Calculated properties

Q: What does r²SCAN give for the (10-10) face of Y2ZrIr3 (P63/mmc, no. 194) (14.6 Å film)?
A: The specific surface energy is 1.9 J m-2.

Q: What does GGA-PBEsol give for the (101) surface of Cs2PoCl2Br4 (I4/mmm) (12.5 Å film)?
A: The specific surface energy is 0.1 J m-2.

Q: What does r²SCAN give for the (101) surface of FePt2 (I4/mmm) (13.2 Å film)?
A: The specific surface energy is 2.1 J m-2.

Q: What does HSE give for the (100) face of Ba3Sr (C2/m, no. 12) (6.1 Å film) (remark: doubtful: it includes the strain energy of another functional's geometry)?
A: The specific surface energy is 0.3 J m-2.

Q: What does HSE give for the (110) surface of ZrPd2Ag (P4/mmm) (7.3 Å film) (remark: doubtful: it includes the strain energy of another functional's geometry)?
A: The specific surface energy is 1.4 J m-2.

Task: estimate the HSE12s+SOC result for the (100) face of Zr2PdH2 (I4/mmm, no. 139) (9.5 Å film) (remark: doubtful: it includes the strain energy of another functional's geometry).
Answer: specific surface energy 1.8 J m-2

Task: estimate the PET-MAD-S 1.6 (machine-learned potential) result for the (110) face of Ti5Ru4Al (P4/mmm, no. 123) (4.3 Å film).
Answer: specific surface energy 2.3 J m-2

Q: What does vdW-DF3-opt1 give for the (100) face of Tl4InBr5 (I4/m, no. 87) (5.2 Å film) (remark: doubtful: it includes the strain energy of another functional's geometry)?
A: The specific surface energy is 0.2 J m-2.

Q: What does HSE give for the (100) face of ZrPd6Au2 (C2/m, no. 12) (4.2 Å film) (remark: doubtful: it includes the strain energy of another functional's geometry)?
A: The specific surface energy is 1.5 J m-2.

Q: What does r²SCAN give for the (11-20) face of NiAgCu3 (R3m, no. 160) (3.9 Å film)?
A: The specific surface energy is 1.6 J m-2.

Task: estimate the HSE result for the (110) surface of BaSr4Ca8 (C2/m) (10.3 Å film) (remark: doubtful: it includes the strain energy of another functional's geometry).
Answer: specific surface energy 0.5 J m-2

Task: estimate the vdW-DF3-opt1 result for the (100) face of RhGeO4 (Cmmm, no. 65) (12.6 Å film) (remark: doubtful: it includes the strain energy of another functional's geometry).
Answer: specific surface energy 1.2 J m-2